Simulation summary

With PET-OMat-S (machine-learned potential), we obtain for the V(Si)^0 defect in willemite-II Si3N4 [I-43d] (N-rich case, periodic cell with 28 atoms) a defect formation energy of 7.6 eV.

Calculations on the V(La)^0 defect in La6IrO12 [R-3] (38-atom supercell, referenced to the pure elements) with r2SCAN+D3(BJ) yield a defect formation energy of 13.4 eV.

Calculations on a neutral Ti-on-Nb antisite (4-fold site) in ZnTiNb2O8 [P2] (24-atom cell, from the pure elements) with r2SCAN+D3(BJ)-ATM (remark: doubtful: the cell's symmetry or starting geometry may have kept it from a lower structure) yield a defect formation energy of 1.5 eV.

With r2SCAN+rVV10, we obtain for the Co(Fe)^0 defect in Fe2Co3Ge [P-3m1] (36-atom supercell, referenced to the pure elements) (remark: doubtful: it includes the strain energy of another functional's geometry) a defect formation energy of 0.6 eV.

Calculations on the V(Pt)^0 defect (next to 1 Ca, 4 Pt, 3 Sn and 3 Y) in CaYPt4Sn2 [P-6m2] (32-atom supercell, referenced to the pure elements) with PET-OMat-S (machine-learned potential) yield a defect formation energy of 1.5 eV.

Calculations on the V(Al)^0 defect (site 2 of 4) in GaAl7P8 [P-42m] (64-atom supercell, referenced to the pure elements) with r2SCAN+D4 yield a defect formation energy of 5.5 eV.

Calculations on the V(Cu)^0 defect in ZrCuGa [Imm2] (24-atom supercell, referenced to the pure elements) with GGA-PBEsol yield a defect formation energy of 1.6 eV.

Calculations on the V(F)^0 defect in CsClF2 [R-3m] (32-atom supercell, referenced to the pure elements) with r2SCAN+D4 yield a defect formation energy of 2.2 eV.